Computed values

When CoRhSi2Sr [I-4m2] is calculated with r²SCAN, the DOS within ~0.4 eV of E_F is 0.387 states/eV per atom.

When a magnesium-for-indium substitution (Mg_In) (site 2 of 2) in In3Te4 [R-3m] (1/12 substitution) is calculated with rVV10 (remark: doubtful), the DOS within ~0.4 eV of E_F is 0.335 states/eV per atom.